Calculated properties

HSE06@PBE run on brucite MgH2O2 (space group P-3m1), sheet, 1 layer finished: VBM depth below vacuum = 5.95 eV
LAK run on CaMnO3 (space group Pnma), (100) surface, 5.3 Å film (remark: not the ground state) finished: VBM depth below vacuum = 5.93 eV